Calculations on gaseous Sc(allyl)2 (name: bis(allyl)scandium) with ωB97M-V//ωB97X-D3(BJ) (remark: not checked against measurements) yield an IE_ad of 5.25 eV. With B2GP-PLYP-D3(BJ)//ωB97X-D3(BJ), we obtain for gaseous Ni(OH)(hfac) (name: (hexafluoroacetylacetonato)(hydroxo)nickel) (remark: not checked against measurements; a ground state's spin is unsure) an IE_ad of 9.90 eV. Calculations on gaseous TeCl(NMe2) (name: chloro(dimethylamido)tellurium) with r²SCAN-D4//ωB97X-D3(BJ) (remark: not checked against measurements; the ion is at best metastable) yield an IE_ad of 7.63 eV. With ωB97M-V//ωB97X-D3(BJ), we obtain for gaseous Co(PMe3) (name: (trimethylphosphine)cobalt) (remark: not checked against measurements; a ground state's spin is unsure; spin-contaminated) an IE_ad of 5.15 eV. With CCSD(T)//ωB97X-D3(BJ), we obtain for gaseous GaCl2(OiPr) (name: dichloro(isopropoxo)gallium) (remark: not checked against measurements; the ion is at best metastable) an IE_ad of 9.85 eV. Calculations on gaseous Mo(NtBu)F (name: (tert-butylimido)fluoromolybdenum) with CCSD(T)//ωB97X-D3(BJ) (remark: not checked against measurements) yield an IE_ad of 7.58 eV, a vertical electron affinity (VEA) of 1.08 eV, an electron affinity (adiabatic) of 1.19 eV and a negative-ion vertical detachment energy of 1.18 eV. Calculations on gaseous BMe2(CH2SiMe3) (name: dimethyl(trimethylsilylmethyl)borane) with r²SCAN-D4//ωB97X-D3(BJ) yield an IE_ad of 8.59 eV. With ωB97M-V//ωB97X-D3(BJ), we obtain for gaseous Ti(GeH3)(NMe2)2 (name: bis(dimethylamido)(germyl)titanium) (remark: not checked against measurements; a ground state's spin is unsure) an IE_ad of 6.47 eV. Calculations on gaseous NiCp(allyl) (name: (allyl)(cyclopentadienyl)nickel) with r²SCAN-D4//ωB97X-D3(BJ) (remark: not checked against measurements; this method's vertical and adiabatic electronic energies are in an impossible order, so at least one is poor) yield an IE_ad (rearranged cation structure) of 7.34 eV. With CCSD(T)//ωB97X-D3(BJ), we obtain for gaseous InCl2(NEtMe) (name: dichloro(ethylmethylamido)indium) (remark: not checked against measurements; the ion is at best metastable) an IE_ad of 8.06 eV. With r²SCAN-D4//ωB97X-D3(BJ), we obtain for gaseous Cr(CO)4(SMe2) (name: tetracarbonyl(dimethyl sulfide)chromium) (remark: not checked against measurements; the double hybrid and the other functionals disagree; a ground state's spin is unsure) an IE_ad of 7.30 eV. With B2GP-PLYP-D3(BJ)//ωB97X-D3(BJ), we obtain for gaseous CrO2(OH)(OiPr) (name: hydroxo(isopropoxo)dioxochromium) (remark: not checked against measurements; the double hybrid and the other functionals disagree; spin-contaminated; the ion is at best metastable) an IE_ad of 13.00 eV. With CCSD(T)//ωB97X-D3(BJ), we obtain for gaseous AsCl2(NEt2) (name: dichloro(diethylamino)arsine) (remark: not checked against measurements; the ion is at best metastable) an IE_ad of 8.30 eV. Calculations on gaseous AsH2(NiPr2) (name: (diisopropylamino)arsine) with B2GP-PLYP-D3(BJ)//ωB97X-D3(BJ) (remark: not checked against measurements; the ion is at best metastable) yield an IE_ad of 7.30 eV, an electron affinity (adiabatic) of -0.63 eV and a negative-ion vertical detachment energy of 1.20 eV. Calculations on gaseous Mo(CO)(PMe3) (name: carbonyl(trimethylphosphine)molybdenum) with CCSD(T)//ωB97X-D3(BJ) (remark: not checked against measurements; a large triples correction) yield an IE_ad of 5.53 eV. With ωB97M-V//ωB97X-D3(BJ), we obtain for gaseous WF4(NiPr2) (name: (diisopropylamido)tetrafluorotungsten) (remark: not checked against measurements) an IE_ad of 7.43 eV. Calculations on gaseous WCl4(OiPr)2 (name: tetrachlorodiisopropoxotungsten) with r²SCAN-D4//ωB97X-D3(BJ) (remark: not checked against measurements; the ion is at best metastable) yield an IE_ad of 9.01 eV. With ωB97M-V//ωB97X-D3(BJ), we obtain for gaseous MoCl4(NMe2) (name: tetrachloro(dimethylamido)molybdenum) (remark: not checked against measurements; the ion is at best metastable) an IE_ad of 8.53 eV.